Computed values

Task: estimate the RPBE result for a lone Zr ad-atom on Al(110) (remark: the same calculation in r2SCAN+rVV10 missed its lab check on barriers; the adatom is metastable, as it's lower once it enters or rearranges the surface).
Answer: hopping diffusion barrier in the second easiest direction 1.857 eV and barrier for exchange with a surface atom 0.089 eV

Task: estimate the CCSD(T)//ωB97X-D3(BJ) result for gaseous Sc(SMe)3 (name: tris(methanethiolato)scandium) (remark: not checked against measurements).
Answer: vertical ionization energy 8.93 eV, adiabatic ionization energy (the cation is rearranged) 8.18 eV, vertical electron affinity 0.75 eV, adiabatic electron affinity 1.06 eV and anion vertical detachment energy 1.24 eV

Task: estimate the HSE result for a Sn_Si-Clᵢ pair in c-silicon (N↑ − N↓ equivalent to 0 μB at q = +1 and 1 μB at q = 0) (remark: the pair isn't bound at some charges; depends on the cell's size).
Answer: transition level above valence band (+1/0) 1.09 eV and transition level below conduction band (+1/0) 0.05 eV

Q: What does r2SCAN+rVV10 give for the reaction N2H4(g) + H* → N2H3* + H2(g) (exchange with a surface group; the molecule's H atom bonds to the surface group's H atom, and the rest of the molecule stays on the surface) at a surface Ga atom on (112̄0) face of GaN, otherwise bare (cell area 1.14 nm²) (remark: not checked against measurements)?
A: The adsorption energy before reaction (negative if bound) is -2.06 eV, the reaction energy (from the separated reactants to the separated products) is -0.75 eV, the reaction energy (from the separated reactants to the adsorbed products, before desorption) is -0.93 eV and the desorption energy of the gaseous product is 0.18 eV.

Q: What does LAK with a full core hole on r2SCAN geometries give for an O atom (of a hydroxyl; neighbours Ga at 1.84 Å (which has 4 O), Ga at 1.93 Å (5 O); H at 1.008 Å; 1.01 Å from the defect) at interstitial H (charge +1; as a hydroxyl; nearest metals Ga at 2.3 Å, Ga at 2.5 Å, Ga at 2.5 Å, Ga at 2.7 Å and Zn at 2.8 Å) in amorphous GaZnO_x (Ga/Zn = 2/1) (remark: such values missed their lab check; a learned potential made the glass; includes a lasting rearrangement of the glass)?
A: The shift of the onset of the O K-edge absorption (relative to the same atom without the defect) is 1.75 eV and the shift of the centroid of the O K-edge absorption (relative to the same atom without the defect) is 1.16 eV.

Task: estimate the PBEsol on HSE06 geometries result for a Ge vacancy (charge -2; 6.3 Å into the Si0.75Ge0.25 from the interface; nearest its centre are Si at 1.3 Å, Si at 2.1 Å and Ge at 2.1 Å) in a stack of SiO₂/Si₀.₇₅Ge₀.₂₅(001) stack with the Si₀.₇₅Ge₀.₂₅ coherently strained to silicon (remark: atoms' shifts narrowly missed their lab check; one small model of the interface; the alloy is an ordered stand-in).
Answer: initial-state Si 2p binding-energy shift caused by the defect (one atom 3.6 Å from the defect's centre, the lower in value of 2 sorts there) -0.43 eV, initial-state Si 2p binding-energy shift caused by the defect (one atom 3.6 Å from the defect's centre, the higher in value of 2 sorts there) -0.33 eV, initial-state Si 2p binding-energy shift caused by the defect (one atom 3.7 Å from the defect's centre, the 3rd highest in value of 3 sorts there) -0.65 eV, initial-state Si 2p binding-energy shift caused by the defect (one atom 3.7 Å from the defect's centre, the 2nd highest in value of 3 sorts there) -0.37 eV, initial-state Si 2p binding-energy shift caused by the defect (one atom 3.7 Å from the defect's centre, the highest in value of 3 sorts there) -0.30 eV and initial-state Si 2p binding-energy shift caused by the defect (one atom 3.8 Å from the defect's centre) -0.68 eV

Task: estimate the r2SCAN+rVV10 result for the ligand transfer F* + SiCl3(CH3) → Cl* + SiFCl2(CH3), which hands Cl to a top Al atom (originally bonded to 4 F and 2 O) on amorphous-state AlOF (1.39 nm² supercell) (remark: one site of one small amorphous model; the starting site has a lower form).
Answer: zero-point correction to the activation barrier (from the adsorbed state) -0.01 eV, zero-point correction to the transition-state energy (relative to the separated reactants) 0.01 eV, zero-point correction to the adsorption energy before reaction 0.02 eV and zero-point correction to the reaction energy (from the separated reactants to the separated products) 0.00 eV

Q: What does HSE give for interstitial O near the interface of nitrided SiO2 on Si(110) (9.4 Å into the Si from interface 2, bonded to 2 Si at charge 0, Fermi level at the VBM of Si, against O2 molecules) (remark: one site in one model; not checked against measurements)?
A: The formation energy (charge 0) is -2.73 eV.

Q: What does HSE06 on r2SCAN geometries give for an In atom (bonded to 5 O; 3.93 Å from the defect) at interstitial H (charge -1; as H on metal; nearest metals Ga at 1.6 Å, In at 1.9 Å, Ga at 2.9 Å, Ga at 3.3 Å and In at 3.6 Å) in amorphous In-Ga oxide (In:Ga = 1:2) (remark: such values missed their lab check, which had only other elements; a learned potential made the glass; usually not the lowest form at this charge)?
A: The quadrupole coupling C_Q of ¹¹⁵In is -239 MHz.

Q: What does RPBE on r2SCAN+rVV10 geometries give for a ferroelectric Pca2_1 Hf₀.₅Zr₀.₅O₂(001) film sandwiched between W(110) electrodes under short-circuit conditions (abrupt single-domain model, ordered alloy of 8 cation layers, bcc W coherently strained to the film, cubic fluorite as the polarization reference, full La substitution of the terminal cations and 1/2 O vacancies per terminal cation at the top interface, polarized downward) (remark: not checked against measurements)?
A: The shift of the top interface's electron barrier from the stoichiometric interface's is 0.71 eV.

Q: What does r²SCAN give for an O atom (neighbours Ga at 1.81 Å (which has 4 O), Ga at 1.82 Å (4 O); 3.42 Å from the defect) at an O vacancy with one H 2.1 Å away (charge -1; as H on metal; the missing O was bonded to 1 In, 1 Ga and 1 Zn; the metals nearest to the vacant site are Zn at 1.5 Å, Ga at 1.6 Å, In at 2.4 Å, Ga at 3.1 Å and Zn at 3.3 Å) in amorphous 1:3:2 indium-gallium-zinc oxide (remark: such values missed their lab check; a learned potential made the glass; the structure isn't a minimum in HSE06; metals trap two of the electrons, and in HSE06 such forms are almost never as stable as charge +1)?
A: The quadrupole coupling C_Q of ¹⁷O is 4.86 MHz and the field-gradient asymmetry η is 0.82.

Q: What does PBE0-D3(BJ)//ωB97X-D3(BJ) give for the gas-phase dissociative electron attachment e⁻ + Ti(OMe)4(AsH3) → Ti(OMe)3(AsH3) + OCH3⁻ (remark: not checked against measurements)?
A: The thermochemical threshold energy at 0 K is 2.54 eV.